Calculated properties

Task: estimate the SevenNet-0 (machine-learned potential) result for Nb3VO8 [C2/m].
Answer: bulk elastic modulus 60 GPa

Q: What does GGA-PBEsol give for tetragonal Mn4Al3Zn [I4/mmm, #139]?
A: The bulk elastic modulus is 141 GPa.

Task: estimate the PET-OMat-S (machine-learned potential) result for trigonal Ni3Au2CuSn6 [P-3m1, #164].
Answer: bulk elastic modulus 92 GPa

Q: What does GGA-PBEsol give for orthorhombic In2GaBP4 [Pmm2, #25]?
A: The bulk elastic modulus is 84 GPa.

Q: What does GGA-PBEsol give for trigonal ordered In0.5Al1.5NAs [P3m1, #156]?
A: The bulk elastic modulus is 98 GPa.

Task: estimate the EAM (force field) result for tetragonal Pt2PdCu3 [P4/mmm, #123].
Answer: bulk elastic modulus 172 GPa

Q: What does PET-OMAD-S (machine-learned potential) give for tetragonal Zn2GeTe4 [I-42m, #121]?
A: The bulk elastic modulus is 30 GPa.

Q: What does PET-MAD-S 1.6 (machine-learned potential) give for hexagonal Zr3Hf3GeSi2 [P-62m, #189]?
A: The bulk elastic modulus is 120 GPa.

Task: estimate the PET-OMat-S (machine-learned potential) result for Fe2Pd4Se3S [Cm].
Answer: bulk elastic modulus 114 GPa

Task: estimate the PET-OMAD-S (machine-learned potential) result for cubic YPb3 [Pm-3m, #221].
Answer: bulk elastic modulus 53 GPa

Task: estimate the GGA-PBEsol result for trigonal NaSrRhF6 [P312, #149].
Answer: bulk elastic modulus 58 GPa

Q: What does MACE-MPA-0 (machine-learned potential) give for orthorhombic Hf3Zr4Sc5Co2Bi4 [Amm2, #38]?
A: The bulk elastic modulus is 91 GPa.

Q: What does r²SCAN give for MnAlSi [P4/nmm] (remark: doubtful)?
A: The bulk elastic modulus is 134 GPa.

Task: estimate the GGA-PBEsol result for trigonal In2Au2Sn [P-3m1, #164].
Answer: bulk elastic modulus 70 GPa

Q: What does GGA-PBEsol give for tetragonal SrAuBi2 [P4/nmm, #129]?
A: The bulk elastic modulus is 46 GPa.

Task: estimate the HSE06 result for orthorhombic ordered Sn1.5Ge1.5N4 [Imm2, #44].
Answer: bulk elastic modulus 218 GPa

Task: estimate the PET-OMat-S+D3(BJ) (machine-learned potential) result for triclinic Na3Cu3P2Se4S4 [P1, #1].
Answer: bulk elastic modulus 40 GPa

Task: estimate the PET-OMat-S (machine-learned potential) result for monoclinic Cu3AgZn2Ge2Se8 [C2, #5].
Answer: bulk elastic modulus 57 GPa

Q: What does GGA-PBEsol give for tetragonal V3Ag2 [I4/mmm, #139]?
A: The bulk elastic modulus is 153 GPa.

Q: What does GGA-PBEsol give for tetragonal BaCu2P2 [P4/nmm, #129]?
A: The bulk elastic modulus is 89 GPa.

Task: estimate the GGA-PBEsol result for ScAg3Zn2 [P63/mmc].
Answer: bulk elastic modulus 93 GPa

Q: What does GGA-PBEsol give for cubic CaMgYZn [F-43m, #216]?
A: The bulk elastic modulus is 42 GPa.

Q: What does GGA-PBEsol give for monoclinic ZnInGeAs3 [Cm, #8]?
A: The bulk elastic modulus is 63 GPa.

Q: What does PET-OMAD-S (machine-learned potential) give for tetragonal ordered Ta0.5Nb0.5W [P4/mmm, #123]?
A: The bulk elastic modulus is 225 GPa.